Computed values

low-density non-crystalline InGaZnO4 (mass density 5.53 g/cm³), In atom (bonded to 6 O; 2.81 Å from the defect) at an O vacancy holding two H (charge +2; as one H on metal and a hydroxyl; the missing O was bonded to 2 In and 2 Zn; nearest metals In at 1.9 Å, In at 2.1 Å, Zn at 2.4 Å, Zn at 3.1 Å and Ga at 3.6 Å) / LAK on r2SCAN geometries (remark: such values missed their lab check, which had only other elements; a learned potential made the glass) / quadrupole coupling constant C_Q of ¹¹⁵In 210 MHz